α-tin monosulfide (No. 62) was studied in r2SCAN50, where its calculated band gap equals 3.17 eV. When it is measured, the band gap is 1.1 eV (herzenbergite, indirect). KRbLi2I4 (Amm2) was studied in r²SCAN, where its harmonic average of the effective mass of holes over crystal directions equals 1.030 mₑ and its maximum zone-centre phonon frequency ω_max of the modelled cell equals 314.0 cm^-1. Within PET-OMAD-S (machine-learned potential), Rb4Au4Se3S (No. 44) is found to have a ΔHf of -0.68 eV atom⁻¹. Within GGA-PBEsol, ZnHfS3 (No. 167) is found to have a conduction-band effective mass of 0.39 mₑ. Ti3MoWAl (I4/mmm) was studied in r²SCAN, where its a-axis length equals 4.565 Å, its unit cell dimension c equals 18.48 Å, its mass density equals 7.768 g/cc and its average nearest-neighbour interatomic distance equals 2.712 Å. Within r²SCAN, GeSi5C2 (No. 25) (+1.2% [100] uniaxial strain) is found to have a maximum distance from Si to its first-shell neighbors of 2.291 Å and an average transverse strain of -0.249 %. Ti2CuAl3 (Pm) was studied in PET-OMat-S (machine-learned potential), where its ΔHf equals -0.24 eV atom⁻¹. Ta3MoC4 (No. 47) was studied in r2SCAN+SOC, where its atomic volume equals 10.9 Å³/atom. Within SevenNet-0 (machine-learned potential), Y6Zn4AlGa (No. 12) is found to have a vt (polycrystal) of 1.930 km/s and an elastic-constant Debye temperature TD of 227.0 K. Sn2Si3 (No. 44) was studied in r²SCAN, where its a-axis length equals 4.141 Å, its lattice parameter b equals 4.173 Å, its unit cell dimension c equals 29.60 Å, its mass density equals 4.178 g/cc, its average nearest-neighbour interatomic distance equals 2.518 Å and its smallest first-neighbour distance of silicon equals 2.426 Å. Within PBEsol+DMFT, Ti2CN (No. 156) is found to have a largest paramagnetic-state d-shell local moment at long times of 0.091 μ_B, a largest equal-time local magnetic moment of any d shell of 1.503 μ_B and a quasiparticle mass enhancement 1/Z of 1.129. Within HSE, CsKIn2O2 (No. 8) is found to have a calculated lowest direct bandgap of 1.947 eV.